First-principles data

| crystal | case | theory | unit-cell edge length a [Å] | unit-cell edge length c [Å] | average distance from the impurity site to the 6 nearest atoms [Å] | relative variation of the volume per atom [%] |
|---|---|---|---|---|---|---|
| rhombohedral antimony | substitutional Ge, 1 in every 32 substituted | r2SCAN meta-GGA | 4.309 | 11.64 | 3.070 | -1.398 |